Within rev-vdW-DF2, NiPSe3 (C2/m) is found to have a ΔEf of -0.13 eV/atom.
hexagonal Co₇Si₄ (P6̄m2, no. 187) (spins ferromagnetic) was studied in LDA (remark: doubtful: it includes the strain energy of another functional's geometry), where its ΔEf equals -0.47 eV/atom.
Within PBE, tetragonal Se₄SnZr (I4̄, no. 82) (remark: doubtful: it includes the strain energy of another functional's geometry) is found to have a ΔEf of -0.63 eV/atom.
monoclinic IrNb₂Si₄Zr (Pm, no. 6) was studied in PET-OMat-S (machine-learned potential), where its ΔEf equals -0.55 eV/atom.